{"compound": "low quartz (SiO2)", "system": "Pt incorporated on the Si sublattice, spin-polarized, total moment 1 μB at charge state -3 and 0 μB at charge state -4", "method": "r2SCAN", "remark": "one charge is never the lowest (negative U); an unsure charge correction; such barriers missed their lab check, and real ones can be far lower", "classical electron-capture energy barrier from the crossing of the configuration-coordinate curves, initial charge -3 [eV]": 0.20, "Eb (Marcus), electron capture, q = -3 [eV]": 0.19}
{"compound": "amorphous InGaZnO4", "system": "O atom (of a hydroxyl; neighbours Zn at 2.07 Å (which has 5 O), In at 2.30 Å (5 O); H at 0.971 Å; 0.97 Å from the defect) at interstitial H (charge -1; as a hydroxyl; nearest metals Zn at 2.4 Å, Ga at 2.4 Å, Zn at 2.5 Å, In at 2.7 Å and In at 2.8 Å)", "method": "HSE06 on r²SCAN geometries", "remark": "such values missed their lab check; a learned potential made the glass; metals trap two of the electrons, and in HSE06 such forms are almost never as stable as charge +1", "C_Q(¹⁷O) [MHz]": -6.03, "asymmetry parameter η of the electric field gradient tensor": 0.56}
{"compound": "amorphous Al2O3 with 7.2×10¹⁴ OH/cm²", "system": "reaction O-H* + HfI4 → O-HfI3* + HI, lateral cell area 1.11 nm², under 10 Pa of gas", "method": "transition-state theory on r²SCAN+rVV10", "remark": "this method missed its lab check on sticking probabilities; a higher saddle may lie on the way; a lower path may exist; includes a surface proton's move; one patch of a glass that a learned potential made; other bonds change too; the slab has a lower form", "log10 of the net rate per site in s⁻¹ at 150 °C, ignoring competing reactions": 1.7, "log10 of the net rate per site in s⁻¹ at 250 °C, ignoring competing reactions": 3.8, "log10 of the net rate per site in s⁻¹ at 350 °C, ignoring competing reactions": 3.9, "log10 of the net rate per site in s⁻¹ at 450 °C, ignoring competing reactions": 3.9}
{"compound": "B-Ta2O5", "system": "Ti incorporated on the Ta sublattice, chemical potentials referenced to the elemental phases", "method": "HSE06", "remark": "a hybrid suits this metal reservoir poorly; not checked against measurements", "midgap formation energy [eV]": 0.80, "favoured charge state with the Fermi energy at the middle of the band gap [e]": -1, "formation energy E_f of the defect with charge -1 for a Fermi level at the top of the valence band [eV]": 3.18, "formation energy E_f of the defect with charge -2 for a Fermi level at the top of the valence band [eV]": 7.45}
{"compound": "beta-Si3N4", "space_group": "P63/m, #176", "system": "vacancy-Mg pair (V_N–Mg_Si), charge -2, spin 1/2, on the N site with 3 Si at a mean 1.73 Å, about Cs symmetry, nucleus: Si with 3 N at 1.78 Å, with the most spin", "method": "PBEsol on HSE06 geometries", "Voronoi spin population of the atom [electrons]": 0.278}
{"compound": "monoclinic HfO2", "system": "Mo interstitial defect, spin-polarized, total moment 1 μB at charge state +1 and 0 μB at charge state 0", "method": "HISS", "remark": "the spin is unsure; such values missed their lab check", "vertical emission energy for radiative capture of an electron by the defect in charge state +1 [eV]": 0.51, "vertical defect-to-conduction-band transition energy, initial charge 0 [eV]": 2.22}
{"compound": "HgTaS2", "space_group": "R-3m, #166", "system": "after r2SCAN structural relaxation", "method": "r²SCAN + Boltzmann transport with a constant relaxation time", "remark": "this method missed its lab check on Hall coefficients for a constant mean free path; without dispersion, so weakly bound layers or chains may lie too far apart; the lattice has imaginary phonons at 295 K in one or more functionals; so anisotropic that a polycrystal's value can lie far from the mean", "ordinary Hall effect (OHE) coefficient in a weak a-axis magnetic field at 295 K (negative for electrons) [×10⁻¹⁰ m³/C]": -1.41, "low-field ordinary Hall coefficient RH at 295 K for B ∥ c [×10⁻¹⁰ m³/C]": -2.83, "orientationally averaged weak-field ordinary Hall coefficient at 295 K [×10⁻¹⁰ m³/C]": -1.88}
{"compound": "pristine Mo(110)", "system": "tricarbonyl(trimethylenemethane)ruthenium adsorbed on a full inhibitor layer of butanal (bound by butanal → C4H7O* + ½ H2; 5.9 per nm²), 1.54 nm² supercell", "method": "rev-vdW-DF2//r²SCAN+rVV10", "remark": "not checked against measurements", "energy of molecular adsorption, with negative values meaning bound [eV]": -0.38}